According to r²SCAN, LaPtAsO (P4/nmm) has a calculated Eg (with SOC) of 0.00 eV.

According to r²SCAN, TiPt6Al (P4/mmm) has a calculated Eg (with SOC) of 0.00 eV.

According to HSE06, Sr2InAs2 (Cmc21) has a calculated Eg (with SOC) of 0.00 eV.

At the r²SCAN+rVV10 level, BaZn2SnBi (P4/nmm) shows a calculated Eg (with SOC) of 0.00 eV.